Calculated properties

* a free-standing (101) film of 8 cation layers cut from polar orthorhombic (Pca21) Hf0.5Zr0.5O2, polar axis c, Hf and Zr in alternate planes, bare: r2SCAN+rVV10 (remark: not checked against measurements; includes the effect of the field from its faces' net charge) half the slab's total excess 2D stress along the 5.04 Å lattice vector (tensile positive) -3.37 N/m, half the slab's total excess 2D stress perpendicular to the 5.04 Å lattice vector (tensile positive) 1.66 N/m, per-face excess shear stress magnitude along the 5.04 Å cell vector 0.22 N/m